Q: What does DFT (PBE) give for wurtzite AlAs ((10-10) plane strained biaxially by -2%)?
A: The energy relative to the unstrained cell is 8.507 meV/atom and the mean in-plane stress, positive in tension is -2.926 GPa.

Q: What does SevenNet-l3i5 (machine-learned potential) give for MnP-type PtGe (Pnma, #62) ([001], [010] shear strain component = +6.75%)?
A: The energy relative to the unstrained cell is 5.910 meV/atom and the shear stress is 1.633 GPa.

Q: What does DFT (PBEsol) give for ordered Mg0.5Cd0.5Ge0.5Si0.5O3 (R3, #146) ((0001) plane strained biaxially by -1.5%)?
A: The energy relative to the unstrained cell is 6.926 meV/atom and the mean in-plane stress, positive in tension is -7.125 GPa.

Task: estimate the DFT (PBE) result for wurtzite ZnS (P63mc) (-1.2% biaxial strain in the (0001) plane).
Answer: energy relative to the unstrained cell 2.853 meV/atom and mean in-plane stress, positive in tension -1.778 GPa

Task: estimate the MACE-MPA-0 (machine-learned potential) result for SrCuOS (Pm) (-3% uniaxial strain along [100]).
Answer: energy relative to the unstrained cell 2.815 meV/atom and uniaxial stress, positive in tension -1.585 GPa

Task: estimate the DFT (PBEsol) result for RbH8InN4 (P4/n, #85) ((001) plane strained biaxially by -1.5%).
Answer: energy relative to the unstrained cell 0.504 meV/atom and mean in-plane stress, positive in tension -0.325 GPa

Q: What does PET-OMAD-S (machine-learned potential) give for ordered PdSe0.75S1.25 (R3, #146) ((0001) plane strained biaxially by -1.6%)?
A: The energy relative to the unstrained cell is 3.356 meV/atom and the mean in-plane stress, positive in tension is -1.927 GPa.

Q: What does DFT (PBEsol) give for ZnC2Se2 (Pc) (+2.4% biaxial strain in the (010) plane)?
A: The energy relative to the unstrained cell is 4.909 meV/atom and the mean in-plane stress, positive in tension is 2.514 GPa.